Calculated properties

Task: estimate the PBEsol result for Ag6 La1 Sr2(10-10) surface (space group P6/mmm) (14.2 Å slab).
Answer: E_vac − E_F 3.28 eV

Q: What does TM give for Al1 In1 N1 Sb1(11-20) surface (space group P3m1) (7.8 Å slab) (remark: doubtful: it includes the strain energy of another functional's geometry)?
A: The specific surface energy is 0.28 J m⁻².

Q: What does LDA give for At2 Sn1 (space group C2/m)?
A: The average volume per atom is 40.8 A^3/atom.

Q: What does PBEsol give for the (10-10) surface of MgPd3Au3 (space group P63/m) (12.8 Å film)?
A: The near-Fermi-level density of states (DOS, window half-width ≈ 0.2 eV) is 0.318 states/eV per atom.